amorphous InGaZnO4 of low density (4.75 g/cm³), O atom (bonded to 1 In, 1 Ga and 1 Zn at 1.82 to 2.07 Å) (the higher in coupling of 2 such), defect-free, quenched sample 6 by LAK on r2SCAN geometries (remark: such values missed their lab check; a learned potential made the glass) => ¹⁷O quadrupole coupling constant (C_Q) 5.15 MHz